Simulation summary

Within PBEsol, a (0001)-oriented film of Ir (roughly 13 Å in thickness, outermost Ir sites occupied by Ru) is found to have a theoretical E_g of 0.00 eV.